DFT results

We ran DFT-r2SCAN on the AuIn₃O₆(110) surface in P1̄ (remark: with the H2O split) and found that its energy of adsorption of H₂O at a metal or metalloid ion site is -1.00 eV and its cation-site adsorption energy of CO relative to that of H₂O is 0.77 eV.
We ran r2SCAN+U on the Cu₂O₇Ti₃(100) surface in P1̄ (on: cation) and found that its energy of adsorption of H₂O at a metal or metalloid ion site is -0.98 eV, its energy of adsorption of NH₃ at a metal or metalloid ion site is -1.28 eV and its cation-site adsorption energy of H₂O relative to that of NH₃ is 0.31 eV.
When the O₃Ti₂(103) surface in Immm (on: cation) is calculated with r2SCAN+U (remark: with the H2O split), the energy of adsorption of H₂O at a metal or metalloid ion site is -0.97 eV and the cation-site adsorption energy of H₂O relative to that of NH₃ is 0.08 eV.
When the O₇Si₂Ti₂(110) surface in C2/m is calculated with r2SCAN+U, the energy of adsorption of H₂O at a metal or metalloid ion site is -1.06 eV, the energy of adsorption of NH₃ at a metal or metalloid ion site is -1.16 eV and the cation-site adsorption energy of H₂O relative to that of NH₃ is 0.10 eV.
We ran DFT-r2SCAN on the LiMo₄O₁₆Rb₃Zn₂(312) surface in I4̄2d (on: cation) and found that its energy of adsorption of H₂O at a metal or metalloid ion site is -1.18 eV, its energy of adsorption of NH₃ at a metal or metalloid ion site is -1.33 eV and its cation-site adsorption energy of H₂O relative to that of NH₃ is 0.14 eV.
When the (100) surface of MgCr2O4 in Fd-3m (on: cation) is calculated with r2SCAN+U, the energy of adsorption of H₂O at a metal or metalloid ion site is -0.90 eV, the energy of adsorption of NH₃ at a metal or metalloid ion site is -1.06 eV and the cation-site adsorption energy of H₂O relative to that of NH₃ is 0.16 eV.
When the O₅Ta₂(001) surface in P4₂/mmc (on: cation) is calculated with DFT-r2SCAN (remark: with the H2O split), the energy of adsorption of H₂O at a metal or metalloid ion site is -1.02 eV and the cation-site adsorption energy of H₂O relative to that of NH₃ is 0.16 eV.
We ran DFT-r2SCAN on the GeO₅W(001) surface in P4/n (on: cation) and found that its energy of adsorption of H₂O at a metal or metalloid ion site is -0.90 eV, its energy of adsorption of NH₃ at a metal or metalloid ion site is -1.14 eV and its cation-site adsorption energy of H₂O relative to that of NH₃ is 0.25 eV.
We ran DFT-r2SCAN on the (01-12) surface of Ga2Mo3O12 in R-3 (on: cation) and found that its energy of adsorption of H₂O at a metal or metalloid ion site is -1.14 eV.
When the CaO₄Ti₂(130) surface in Cmcm is calculated with r2SCAN+U, the energy of adsorption of H₂O at a metal or metalloid ion site is -0.82 eV, the energy of adsorption of NH₃ at a metal or metalloid ion site is -0.74 eV and the cation-site adsorption energy of H₂O relative to that of NH₃ is -0.08 eV.
When the CeO₆Ra₂Ru(111) surface in Fm3̄m (on: cation) is calculated with DFT-r2SCAN (remark: with the H2O split), the energy of adsorption of H₂O at a metal or metalloid ion site is -1.22 eV and the cation-site adsorption energy of CO relative to that of H₂O is -1.05 eV.
We ran r2SCAN+U on the MnO₇V₂(001) surface in P2₁ and found that its energy of adsorption of H₂O at a metal or metalloid ion site is -1.35 eV, its energy of adsorption of NH₃ at a metal or metalloid ion site is -1.96 eV and its cation-site adsorption energy of H₂O relative to that of NH₃ is 0.61 eV.